crystal, symmetry, case, functional, result
tetragonal AgHf2Ti, "P4/mmm, No. 123", -, PBEsol, mean atomic volume 18.9 Å³ per atom
tetragonal InGaAl2N4, "I-4, No. 82", -1.5% biaxial strain in the (001) plane, r2SCAN, strain energy 4.426 meV/atom; mean in-plane stress (negative in compression) -3.942 GPa